When a shorted capacitor of wurtzite Al0.67Sc0.33N (0001) between Ta(111) electrodes (8 cation planes thick, ordered alloy with zigzag chains of the rarer cation, bcc Ta strained to fit the film, single domain) is calculated with RPBE on r²SCAN+rVV10 geometries (remark: not checked against measurements; the electrode is strained by up to 5.3%; an electrode reconstructed; an interface reacted), the internal electric field along the film normal (positive along the polarization) is -2.6 MV/cm.

When a metal-ferroelectric-metal stack of (001)-oriented P4mm PbTiO$_{3}$ and Pt(001) electrodes at zero bias (17 cation planes thick, ending in PbO, at -2% biaxial strain, fcc Pt strained to fit the film, abrupt single-domain model) is calculated with PBEsol on r²SCAN+rVV10 geometries (remark: not checked against measurements), the internal electric field along the film normal (positive along the polarization) is -1.7 MV/cm.

We ran r²SCAN+rVV10 on an orthorhombic (Pca2_1) HfO$_{2}$(001) ferroelectric capacitor with N-terminated ZrN(111) electrodes at zero bias (8 cation planes thick, rock-salt ZrN strained to fit the film, abrupt single-domain model, polarization counted from cubic fluorite) (remark: not checked against measurements; the electrode is strained by up to 6.9%; an electrode reconstructed) and found that its internal electric field along the film normal (positive along the polarization) is 6.9 MV/cm.

We ran PBEsol on r²SCAN+rVV10 geometries on an orthorhombic (Pca2_1) Hf$_{0.5}$Zr$_{0.5}$O$_{2}$(001) ferroelectric capacitor with Zr-terminated ZrN(111) electrodes at zero bias (8 cation planes thick, ordered alloy, rock-salt ZrN strained to fit the film, abrupt single-domain model, polarization counted from cubic fluorite) (remark: not checked against measurements; the electrode is strained by up to 6.7%; a band edge is near the Fermi level in r2SCAN+rVV10, so carriers may spill into the film) and found that its internal electric field along the film normal (positive along the polarization) is -3.1 MV/cm.